Simulation summary

Crystal, Symmetry, Functional, Remark, Energy relative to the P41212 phase [meV/atom]
β-cristobalite silicon(IV) oxide, I-42d, PBEsol+D3, doubtful: it relaxed to a cell whose proportions differ from the given one's by over 8%, 9.62